First-principles data

gas-phase ion-pair formation e⁻ + IrCp(PF3) → IrCp⁺ + PF3⁻ + e⁻ by B2GP-PLYP-D3(BJ)//ωB97X-D3(BJ) (remark: not checked against measurements; a ground state's spin is unsure) → minimum energy thermochemically required for the reaction at 0 K 9.71 eV
dipolar dissociation (DD) channel e⁻ + GaClBr → Cl⁻ + [GaBr]⁺ + e⁻ (gas phase) by r2SCAN-D4//ωB97X-D3(BJ) (remark: not checked against measurements) → minimum energy thermochemically required for the reaction at 0 K 8.27 eV
gas-phase dissociative ionization e⁻ + iPrCpH → C7H9 (SMILES C[CH]C1=CC=CC1) + CH3⁺ + 2 e⁻, parent molecule: 1-isopropylcyclopentadiene by B2GP-PLYP-D3(BJ)//ωB97X-D3(BJ) (remark: this method's mean absolute error is over its lab check's limit; spin-contaminated) → minimum energy thermochemically required for the reaction at 0 K 12.64 eV
dissociative electron capture by gaseous ZnCl2(NH3) to give ZnCl(NH3) + Cl⁻ by B2GP-PLYP-D3(BJ)//ωB97X-D3(BJ) (remark: not checked against measurements) → minimum energy thermochemically required for the reaction at 0 K 1.09 eV